crystal & symmetry & functional & calculated electronic band gap [eV] \\
\hline
In2B3 & C2/m & r²SCAN & 0.00 \\